Computed values

With r2SCAN+rVV10, we obtain for a freestanding GaN thin film with (110) surfaces and 5 cation layers derived from the Fm-3m rocksalt structure (bare) (remark: not checked against measurements; it may have no barrier to the lower form; only metastable) a surface stress along the cell's 2.98 Å edge (positive if tensile) of -4.48 N/m, a surface stress perpendicular to the cell's 2.98 Å edge (positive if tensile) of 8.15 N/m and a magnitude of the shear surface stress along the cell's 2.98 Å edge of 0.04 N/m.